DFT (r2SCAN) gives Y5CoB (P4/nmm) a net moment of 0.00 μB per atom.
r2SCAN+rVV10 predicts that TcNiO3 (R-3, #148) (remark: the magnetic order is undecided) has a net moment of 0.00 μB per atom.
DFT-PBE gives Sn3Zr5 (P6_3/mcm, #193) a net moment of 0.00 μB per atom.
DFT (r2SCAN) gives Pt3Ce2Si5 (Ibam, #72) a net moment of 0.00 μB per atom.